r²SCAN run on amorphous InGaZnO4 of low density (5.53 g/cm³), O atom (bonded to 2 In and 1 Ga; 3.71 Å from the defect) at interstitial H (charge -1; as a hydroxyl; nearest metals In at 2.5 Å, In at 2.7 Å, Zn at 2.7 Å, In at 2.7 Å and In at 2.9 Å) (remark: such values missed their lab check; a learned potential made the glass; metals trap two of the electrons, and in HSE06 such forms are almost never as stable as charge +1; includes a lasting rearrangement of the glass) finished: ¹⁷O NMR quadrupolar coupling parameter C_Q = 5.75 MHz, asymmetry parameter η of the electric field gradient tensor = 0.25